Compound & System & Functional & Remark & Result \\
\hline
H-covered Si(111) & reaction AsH3(g) + H* → AsH2* + H2(g) (exchange with a surface group; the two bonds swap partners) at a surface Si atom, 1.15 nm² cell & HSE06-D3(BJ)//r²SCAN+rVV10 & not checked against measurements & activation energy Ea measured from the adsorbed state 1.98 eV; TS energy relative to isolated reactants 1.76 eV; ΔE‡_rev (adsorbed products → TS) 2.36 eV; overall activation energy (maximum energy increase from any state to any later state, including desorption) 1.98 eV \\
α-cristobalite SiO2(101) terminated by 4.9 non-geminal single silanol groups per nm² & reaction O-Sn(NMe2)3* + OH → O-Sn(NMe2)2(OH)* + NMe2 (ligand's substitution by a radical; following O-H* + Sn(NMe2)4 → O-Sn(NMe2)3* + HNMe2; the grafted Sn is bonded to one O of the surface), A = 1.63 nm² per surface cell & RPBE//r²SCAN+rVV10 & not checked against measurements; an electron probably moves on adsorption; the saddle may be that of another motion; the surface has already gained unpaired spins & Ea from the adsorbed state 0.12 eV; overall activation energy, largest rise from any state to a later one, with desorption included 0.12 eV \\